Simulation summary

At the r2SCAN level, the (010) surface of Ta5Zn (Cmmm) shows a γ_surf of 2.5 J/m2.

According to r2SCAN, the (001) surface of Li2MgNb4O8 (P2/m) has a γ_surf of 1.1 J/m2.

At the r2SCAN level, a (10-10) slab of Pd3AuBi2Sb6 (palladium gold bismuth antimonide) (R-3, #148) shows a γ_surf of 0.7 J/m2.

At the r2SCAN level, the (110) surface of Co3RuAl4 (Im-3m) (no spin) shows a γ_surf of 2.6 J/m2.

At the r2SCAN level, a (111) slab of Pt11Ge6 (platinum germanide) (C222, #21) shows a γ_surf of 1.1 J/m2.

At the r2SCAN level, Zn3BN3 (10-10) (P63/mmc, #194) shows a γ_surf of 0.9 J/m2.

At the r2SCAN level, a (11-22) slab of silver bifluoride (AgHF2) (P-6m2, #187) (remark: perhaps lowered by a distortion) shows a γ_surf of 0.2 J/m2.

According to r²SCAN+rVV10, SrYGaGeO6 (010) (Pc, #7) has a γ_surf of 1.5 J/m2.